InZn3Zr2 [No. 25] / r2SCAN+SOC / density of states within about 0.2 eV of the Fermi energy: 0.476 states/eV per atom
L12-ordered Pt3Co / DFT-r2SCAN (remark: doubtful) / density of states within about 0.2 eV of the Fermi energy: 0.798 states/eV per atom / average vF: 4.163 10⁵ m/s / spin polarization near the Fermi level: -12.87 %
Ni2Nd2GeSi [No. 187] / HISS / density of states within about 0.2 eV of the Fermi energy: 0.465 states/eV per atom / spin polarization near the Fermi level: -53.62 % / largest local spin magnetic moment μ_spin: 3.064 Bohr magnetons
Ni6Cu2C [Fm-3m], on the lattice of Ni6Zn2C / DFT-HSE06 / density of states within about 0.2 eV of the Fermi energy: 0.331 states/eV per atom
Si5C [No. 156], keeping the Ge5C lattice / WC / density of states within about 0.2 eV of the Fermi energy: 0.069 states/eV per atom
inverse Heusler GaFeMn2 [No. 216], (001)-plane biaxial strain: -3% / revTPSS / density of states within about 0.2 eV of the Fermi energy: 1.073 states/eV per atom / average vF: 1.633 10⁵ m/s / spin polarization near the Fermi level: 10.41 % / largest local spin magnetic moment μ_spin: 2.720 Bohr magnetons
IrPtSi [No. 216] / DFT-HSE06 / density of states within about 0.2 eV of the Fermi energy: 0.237 states/eV per atom / average vF: 12.91 10⁵ m/s
CuCaP [No. 194] / r2SCAN+D3(BJ) / density of states within about 0.2 eV of the Fermi energy: 0.102 states/eV per atom
Pt7Te [No. 225] / DFT-r2SCAN / density of states within about 0.2 eV of the Fermi energy: 1.334 states/eV per atom
GaAl2MoSc2 [No. 12] / DFT (LDA) / density of states within about 0.2 eV of the Fermi energy: 0.757 states/eV per atom
PtAl2BaSi [No. 107], keeping the BaMg2PtSi lattice / optB86b-vdW / density of states within about 0.2 eV of the Fermi energy: 0.461 states/eV per atom
TiTaSiC3 [No. 156] / SCAN+rVV10 / density of states within about 0.2 eV of the Fermi energy: 0.470 states/eV per atom